Computed values

formula	space group	case	method	remark	result
C₂MnMo₂W	Pc	-	DFT (r2SCAN)	-	formation energy from the elements -0.07 eV per atom
In₃S₆Sc	Pm	-	r2SCAN+rVV10	-	mass density 4.06 g/cm3; E_compound − E_competing phases 53 meV/atom; E_coh 4.14 eV per atom
Fe4GeP3	Pm	-	DFT (r2SCAN)	-	shear modulus 119 GPa; elastic modulus 284 GPa
Fe₄Ge₃Hf₂Nb₂Si₄	Cmm2	-	DFT (r2SCAN)	-	shear modulus 55 GPa; elastic modulus 146 GPa
AsCuInO₅	P2₁/c	-	r2SCAN+rVV10	-	calculated E_g 1.03 eV
LiAt	Fm-3m	-	DFT (r2SCAN)	-	mass density 5.95 g/cm3; E_compound − E_competing phases 16 meV/atom
InO₃V	I2₁2₁2₁	-	r2SCAN+U	the magnetic order is undecided	magnetic moment per atom 0.40 μB/atom
O₁₁Pb₉Ti	P4	(101) facet	r2SCAN+rVV10	-	surface energy γ 0.49 J m-2